Simulation summary

1. InHf2N (R-3m): DFT-PBEsol volume 16.4 Å³/atom
2. NbW5 (C2/m): DFT-HSE06 theoretical band gap 0.00 eV